{"compound": "YAl3N4", "space_group": "Cmmm", "system": "(001) in-plane biaxial strain of +1.5%", "method": "PBE0@PBE", "computed VBM–CBM gap [eV]": 3.72}